1. α-quartz SiO2 [P3221], C on Si's site next to S on O's site, charge +1, spin 1/2, about C1 symmetry, nucleus: S with 1 Si at 2.09 Å, part of the defect and with the most spin: DFT-HSE06 (remark: the isotropic part lacks core polarization) isotropic ³³S hyperfine constant 7.92 MHz, anisotropic ³³S hyperfine parameter b (A∥ = a + 2b) 83.4 MHz
2. monoclinic HfO2, Ni interstitial (Ni(i)), net spin 1 μB at charge +1 and 0 μB at charge 0: DFT-r2SCAN (remark: a lower electronic state was found; the host also self-traps holes; such energies were too low in their lab check) vertical emission energy for radiative capture of a hole by the defect in charge state 0 1.71 eV